[PBEsol] YScB4 (Immm): mean density of states in a window of roughly ±0.2 eV centred on E_F = 0.329 states/eV per atom, Hill shear modulus = 175.8 GPa, VRH Young's modulus = 399.9 GPa, direction-averaged Drude plasma frequency = 5.237 eV, bulk resistivity × MFP, directional mean = 10.74 10⁻¹⁶ Ω m², Poisson's ratio from the Hill-averaged bulk and shear moduli = 0.138
[PBEsol] Cd3ZnSTe3 (R3m, no. 160) (remark: doubtful: the gap is so narrow that the bands may be inverted): hole effective mass m_h* harmonically averaged over directions = 0.126 m₀
[LDA] K2PdH2 (I4/mmm): frequency of the lowest Γ-point optical mode (negative values denote imaginary frequencies) = 84.15 cm⁻¹
[HSE06+D3(BJ)] Hf3Te2 (I4/mmm, no. 139), (001) biaxial strain, ε = -0.75%: mean density of states in a window of roughly ±0.2 eV centred on E_F = 0.302 states/eV per atom, energy difference ΔE with respect to the unstrained lattice = 2.221 meV atom⁻¹, mean biaxial stress (tension positive) = -2.041 GPa
[MACE-MPA-0 (machine-learned potential)] ZrHfCN (I-4m2, no. 119): frequency of the lowest Γ-point optical mode (negative values denote imaginary frequencies) = 137.1 cm⁻¹
[revPBE0] MgGeTe2 (R-3m, no. 166): calculated min. direct gap = 2.390 eV
[PBEsol] SrLaPd2 (P4/mmm, no. 123): mean density of states in a window of roughly ±0.2 eV centred on E_F = 0.495 states/eV per atom, Hill shear modulus = 21.13 GPa, VRH Young's modulus = 56.25 GPa, C11 = 92.85 GPa, C12 = 42.64 GPa, C13 = 33.60 GPa
[r2SCAN] InAl2 (R-3m, no. 166) (remark: doubtful: two programs disagree under PBEsol): mean distance to the closest neighbouring atom = 2.776 Å
[PET-OMat-S (machine-learned potential)] RuCu8 (I4/mmm, no. 139): bulk elastic modulus = 154 GPa
[r2SCAN] YAl2 (P6/mmm, no. 191): mean density of states in a window of roughly ±0.2 eV centred on E_F = 0.388 states/eV per atom, average band velocity magnitude at E_F = 6.321 10⁵ m/s
[LAK] Ga3N2As (Imm2, no. 44): mean density of states in a window of roughly ±0.4 eV centred on E_F = 0.031 states/eV per atom
[PBEsol] W5TaN6 (P3m1): bulk elastic modulus = 307 GPa
[r2SCAN] In3GaAl2Sb6 (Cm, no. 8): density ρ = 5.172 g/cm3, mean distance to the closest neighbouring atom = 2.710 Å, length of lattice vector a = 23.31 Å, lattice parameter b = 4.492 Å, c-axis length = 7.790 Å, lattice parameter β (conventional cell) = 109.4 °
[r2SCAN] TaPt4 (I4/m, no. 87): frequency of the lowest Γ-point optical mode (negative values denote imaginary frequencies) = 95.03 cm⁻¹
[r2SCAN] InGaAlVAs4 (Pm), +0.8% uniaxial strain along [100] (remark: without LO-TO splitting): highest optical phonon frequency at Γ = 345 cm⁻¹
[WC] Sc4HfTiIn6 (I4/mmm): calculated E_gap = 0.0 eV